Task: estimate the N12 result for BaNiSiGe in Pm (remark: doubtful: it includes the strain energy of another functional's geometry).
Answer: BaNiGe2–BaNiSi2 mixing energy (Cmcm endmembers as reference) 8.472 meV per atom